Calculated properties

Calculations on Li$_{2}$Mn$_{3}$VO$_{8}$ [C2/m, monoclinic] with vdW-DF yield a formation energy of -2.29 eV/atom.
Calculations on Ni3Pd [P-3m1] with GGA-PBE (remark: doubtful: it includes the strain energy of another functional's geometry) yield a formation energy of 0.11 eV/atom.
With GGA-PBEsol, we obtain for a 2D sheet of vanadium ditelluride (remark: doubtful: it includes the strain energy of another functional's geometry) a formation energy of -0.26 eV/atom.
Calculations on MoAg [R$\bar{3}$m, rhombohedral] with GGA-PBEsol yield a formation energy of 0.48 eV/atom.
Calculations on ThCr2Si2-type BaPd2As2 [I4/mmm] with SevenNet-0 (machine-learned potential) yield a formation energy of -0.79 eV/atom.
Calculations on W3MoSe4Te4 [Pmm2] with LDA (remark: doubtful: it includes the strain energy of another functional's geometry) yield a formation energy of -0.37 eV/atom.
With MACE-MPA-0 (machine-learned potential), we obtain for ordered Hf$_{0.75}$Zr$_{0.25}$O$_{2}$ [P2/m, monoclinic] a formation energy of -3.65 eV/atom.
Calculations on TaMoS3Se [P3m1] with PET-OMat-S (machine-learned potential) (remark: doubtful: it includes the strain energy of another functional's geometry) yield a formation energy of -0.86 eV/atom.
Calculations on ordered Cd$_{0.4}$Zn$_{0.6}$S$_{0.6}$Se$_{0.4}$ [R3m, rhombohedral] with r²SCAN (remark: doubtful: it includes the strain energy of another functional's geometry) yield a formation energy of -0.83 eV/atom.
With GGA-PBEsol, we obtain for SnPbS$_{2}$ [P4/mmm, tetragonal] a formation energy of -0.50 eV/atom.
With LDA, we obtain for WNbS$_{2}$Se$_{2}$ [P3m1, trigonal] (remark: doubtful: it includes the strain energy of another functional's geometry) a formation energy of -0.92 eV/atom.
Calculations on Pt4S3Se2Te3 [P3m1] with PBE+D3(BJ) yield a formation energy of 0.00 eV/atom.
With MACE-MPA-0 (machine-learned potential), we obtain for HgZnOS [P3m1, trigonal] a formation energy of -0.51 eV/atom.
Calculations on ordered In$_{0.5}$Ga$_{0.5}$Se$_{0.5}$Te$_{0.5}$ [Amm2, orthorhombic] with PW91 (remark: doubtful: it includes the strain energy of another functional's geometry) yield a formation energy of -0.43 eV/atom.
With MACE-MPA-0 (machine-learned potential), we obtain for ordered PbZr$_{0.5}$Hf$_{0.5}$O$_{3}$ [Amm2, orthorhombic] a formation energy of -2.65 eV/atom.
Calculations on BAlAsSb [R3m, rhombohedral] with PET-OMat-S (machine-learned potential) yield a formation energy of 0.03 eV/atom.